Simulation summary

Zr2NbWN4 (space group C2/m) by GGA-PBEsol -> density of states within about 0.2 eV of the Fermi energy 0.337 states/eV per atom
tetragonal TcCaBa2O6 (space group No. 87) by PET-OMat-S (machine-learned potential) (remark: without LO-TO splitting) -> maximum zone-center phonon frequency (no LO-TO splitting) 750 cm⁻¹
trigonal CdB2C8N8 (space group No. 164) by MVS -> m_e* 1.42 m0
orthorhombic IrRuO4 (space group No. 65), +3% strain applied along the [010] axis by OFR2 -> volume 11 A^3/atom